Computed values

Cr3Mo2O12 (space group #8) by r²SCAN+U → maximum local magnetic moment 2.22 μ_B, saturation magnetisation μ_0M_s 0.38 T, magnetic energy difference ΔE = E_other − EFM (lowest-energy other order) 3 meV per magnetic atom